Computed values

DFT (LDA) run on GaNiTa in No. 189 (remark: doubtful: it includes the strain energy of another functional's geometry) finished: total energy with respect to the F-43m structure = 19.79 meV/atom